Simulation summary

At the dielectric-dependent range-separated hybrid r2SCAN level, Ru_W defect in a free-standing 2H-WS2 monolayer shows a stable charge state at midgap Fermi level of 0.00 e, a maximum stable defect charge q_max of 2 e and a lowest stable charge state of -1 e.
At the transition-state theory on optB88-vdW//r2SCAN+rVV10 level, the reaction Mo(CO)6 → Mo(CO)5* + CO at a full inhibitor layer of butyltrihydroxysilane (bound by Si(nBu)(OH)3 + NH2* → SiC4H11O3* + NH3; 3.4 per nm²) on amorphous Si3N4, surface groups: 4.3 NH2/nm² + 4.3 NH/nm² (lateral cell area 1.16 nm², under 10 Pa of gas) (remark: not checked against measurements; from a constrained structure, not a true saddle; its edge-sharing tetrahedra may be unusually reactive; one patch of a glass that a learned potential made; the slab has a lower form; with estimated vibrations) shows a log10 of the rate constant from the adsorbed state in s⁻¹ at 250 °C of -29.5.
According to scalar-relativistic PBE0, an isolated B⁰–S⁰ atom pair (lowest state found, E(AB) − E(A) − E(B)) (remark: not checked against measurements) has a pair potential V(r) at r = 0.07 Å of 10362.8 eV, a pair potential V(r) at r = 0.1 Å of 6153.9 eV, a pair potential V(r) at r = 0.125 Å of 4330.9 eV, a pair potential V(r) at r = 0.15 Å of 3209.2 eV, a pair potential V(r) at r = 0.2 Å of 1957.6 eV and a pair potential V(r) at r = 0.25 Å of 1291.2 eV.
At the G0W0@r2SCAN + r2SCAN relaxation energies level, Cu in an interstitial position (Cu_{i}) in A-La2O3 (remark: a lower state may be missing; less sure for a partly filled d or f shell; r2SCAN misplaces the host's 4f levels; the host's gap may be too narrow; not converged with the cell's size; not checked against measurements) shows a (3+/2+) defect level above the top of the valence band of 1.00 eV, a (2+/+) defect level above the top of the valence band of 1.24 eV and a (+/-) defect level above the top of the valence band of 4.22 eV.
According to optB88-vdW//rev-vdW-DF2, the bond-breaking step that turns adsorbed C2H5 into adsorbed CH3CH plus hydrogen adatom on Al/Sc-terminated Al3Sc(111) (remark: not checked against measurements) has a ΔE of reaction with adsorbates at infinite separation of -0.37 eV.
At the ωB97M(2)//PBE0-D3(BJ) level, the gas-phase reaction GaH2Br → GaH + HBr (remark: not checked against measurements) shows an enthalpy of activation at 298 K (one step) of 222.7 kJ/mol.
According to HSE06, monoclinic (P21/c) HfO2 with B on 6.25% of the cation sites and compensating vacancies on 1.56% of the O sites (stress-free, one quasi-random Hf30B2O63 cell) (remark: not checked against measurements) has a pseudocubic short-axis length of 5.127 Å, a pseudocubic lattice parameter b_pc, with a_pc ≤ b_pc ≤ c_pc of 5.139 Å and a longest pseudocubic lattice constant of 5.320 Å.
At the LDA level, AlN (wurtzite), Ca content 16.7% and Si content 16.7% of cation sites ((0001) growth plane, -1% biaxial strain, one quasi-random Al32Ca8Si8N48 simulation cell, free of domain walls) (remark: not checked against measurements) shows a C11 of 320 GPa, a C12 of 143 GPa, a C13 of 110 GPa, a C33 of 310 GPa and a C44 of 85 GPa.
At the r2SCAN level, an O atom (bonded to 2 In and 1 Zn at 1.98 to 2.08 Å) in amorphous In-Ga-Zn oxide (In:Ga:Zn = 5:1:6) (defect-free, quenched sample 3) (remark: such values missed their lab check; a learned potential made the glass) shows a C_Q (e²qQ/h) of ¹⁷O of 5.13 MHz and an EFG asymmetry parameter η of 0.75.
At the HSE06 ΔSCF on r2SCAN+rVV10 geometries level, a Hf atom (in C8H21HfN2O2; bonded to O and 2 N, and to 2 O of the surface) of the adsorbed product of the step O-Hf(NEtMe)3* + glycol → O-Hf(NEtMe)2(OCH2CH2OH)* + HNEtMe (earlier: Hf(NEtMe)4 binds at O-H and loses NEtMe as HNEtMe) on α-cristobalite SiO2(101) with 4.9 Q³ silanols/nm² (surface coverage 0.61 nm⁻²) (remark: its lab check passed, but had no case like this; its calibration, in a metal, may not carry over; the product may have lower forms; less sure for a transition metal in a compound) shows a Hf 4f7/2 BE (vs. E_vac of the adsorbate-free surface, one-point calibration to experiment) of 21.41 eV.
At the ωB97M-V/SMD//B3LYP-D4 level, the first activated complex formed when an aqueous HF2⁻ ion breaks the scandium–oxygen bond of the Sc2O3 model compound Sc(OH)2(H2O)-OSc(OH)2(H2O) (3 further explicit waters, etchant at 1 mol/L, a path on which the metal first binds the new group; at this point: Sc-F forms) shows a Wiberg index of the scissile Sc–O bond to the leaving group of 0.46, an IAO partial charge of the central Sc of 1.38 e, an IAO atomic charge on the departing O atom of -0.85 e and a Wiberg bond index of the forming Sc–F bond of 0.13.
At the r2SCAN+rVV10 level, TiN(111), with a full layer of O in the places of the next N, and H on one O in three (remark: an idealized termination) shows an E_d − E_F (outermost-layer Ti atoms) of 0.75 eV.
According to r2SCAN+rVV10, GaN (wurtzite), Be content 8.33% and Ge content 8.33% of cation sites (fully relaxed, single Ga40Be4Ge4N48 SQS) has a N effective coordination number of 3.9 and a mean bond length of nitrogen atoms of 1.920 Å.
At the PBEsol level, H on C's site in C in Fd-3m (charge +1, H relaxed off the site) (remark: from a small supercell, whose images affect the defect strongly) shows an on-site force constant of H along the softest direction of 5.9 eV/Å², an intermediate principal value of the onsite force-constant tensor Φ_ii of the hydrogen atom of 5.9 eV/Å² and a H self-force constant along the stiffest principal axis of 36.6 eV/Å².
According to HSE06 ΔSCF on r2SCAN geometries, a Ga atom (neighbours O at 1.82, 1.86, 1.89 and 1.93 Å; nearest metal Zn at 3.27 Å; 2.43 Å from the defect) at interstitial H (charge +1; as a hydroxyl; nearest metals Ga at 2.4 Å, In at 2.6 Å, In at 2.8 Å, Zn at 2.9 Å and Ga at 3.1 Å) in amorphous InGaZnO4 (cooled at 270 K/ps) (remark: not checked against measurements; a learned potential made the glass; without the cell's charged background, about 0.2 eV higher per unit of positive charge) has a Ga 2p binding energy relative to the average for gallium in the defect-free film of 0.30 eV.
At the r2SCAN+rVV10 level, acetylacetone (enol) adsorbed on native cobalt oxide, modelled as wurtzite CoO(0001) with 5.7 bridging OH/nm² (in-plane cell area 1.40 nm²) shows a difference in cell dipole moment, after minus before adsorption (positive if its positive end points outward) of 0.53 e Å, a zero-point energy (ZPE) contribution to the adsorption energy of 0.04 eV and a ΔS_ads (harmonic, 250 °C, 1 bar) of -181 J/(mol K).